DFT results

Task: estimate the PET-MAD, by classical dynamics result for Bi1 La2 Te1 [I41/amd, No. 141] (temperature: 1200).
Answer: mean linear thermal expansion coefficient from 300 to 1200 K by molecular dynamics with a universal interatomic potential 13.8 ppm/°C

Q: What does PET-MAD, by classical dynamics give for Ba1 P16 Pt16 Y15 [Fmm2, No. 42] (temperature: 1200)?
A: The mean linear thermal expansion coefficient from 300 to 1200 K by molecular dynamics with a universal interatomic potential is 11.9 ppm/°C.